Simulation summary

C18H10Cl2O2Te2 (space group P-1) was studied in r2SCAN+D3(BJ) (remark: doubtful), where its hole mass (harmonic mean over directions) equals 3.352 m_e.